Task: estimate the DFT-HSE06 result for CaNiGeH (P4/nmm) (remark: doubtful: it includes the strain energy of another functional's geometry).
Answer: formation energy -0.5 eV per atom

Q: What does DFT-r2SCAN give for RuPt5 (C2/m)?
A: The formation energy is 0.0 eV per atom.

Q: What does DFT-PBEsol give for LaAuSn (P63mc)?
A: The formation energy is -0.9 eV per atom.

Q: What does MS0 give for Li5PS (P4/mmm)?
A: The formation energy is -1.0 eV per atom.

Task: estimate the DFT-HSE06 result for Ga2S2Se (Imm2) (remark: doubtful: it includes the strain energy of another functional's geometry).
Answer: formation energy -0.7 eV per atom

Task: estimate the r²SCAN+rVV10 result for ordered HgS0.25Se0.5Te0.25 (Pmm2) (remark: doubtful: it includes the strain energy of another functional's geometry).
Answer: formation energy -0.2 eV per atom

Task: estimate the PET-MAD-S 1.6 (machine-learned potential) result for Pb3Ge2Se2Te3 (Imm2).
Answer: formation energy -0.3 eV per atom

Q: What does DFT-PBEsol give for CuGeF6 (P-1)?
A: The formation energy is -2.1 eV per atom.

Q: What does SevenNet-l3i5 (machine-learned potential) give for Cs2AgBr (P4/mmm)?
A: The formation energy is -0.9 eV per atom.

Q: What does DFT-r2SCAN give for In3BP4 (R3m)?
A: The formation energy is -0.1 eV per atom.

Experimentally, NiAl (Pm-3m) has a formation enthalpy of -118.5 kJ/mol (298 K).
Q: What does rSCAN give for NiAl (P213) (remark: doubtful: it includes the strain energy of another functional's geometry)?
A: The formation energy is -0.7 eV per atom.

Q: What does SevenNet-l3i5 (machine-learned potential) give for TiCuGe (P4/nmm)?
A: The formation energy is -0.5 eV per atom.